Calculated properties

Within LDA, the Ag$_{6}$Pt$_{7}$ (10$\bar{1}$1) surface in R$\bar{3}$m (film 13.5 angstroms in thickness) (remark: doubtful: it includes the strain energy of another functional's geometry) is found to have a surface energy of 1.86 J/m2.
Within EAM (force field), the Mo$_{3}$Ti (100) surface in Cmmm (film 9.4 angstroms in thickness) is found to have a surface energy of 2.24 J/m2.
Within PBEsol, the KRbN$_{4}$ (010) surface in C2/m (film 4.4 angstroms in thickness) is found to have a surface energy of 0.27 J/m2.
the CoRb$_{3}$H$_{6}$ (110) surface in Fm$\bar{3}$m (film 6.0 angstroms in thickness) was studied in r2SCAN+rVV10, where its surface energy equals 0.43 J/m2.